ZrNbP [P-62m] by DFT-r2SCAN => formation energy per atom -1.07 eV atom⁻¹
orthorhombic magnesium silicon nitride [Pna2₁, no. 33] by DFT-r2SCAN => conduction-band effective mass 0.37 m0